First-principles data

## orthorhombic AsBiF2Sr2Zn2 (Imma)
HSE06 results
remark: doubtful: the cell and its end members may not have kept one structure
enthalpy of mixing ΔH_mix from the P4/nmm end members SrZnBiF and SrZnAsF: 17.07 meV per atom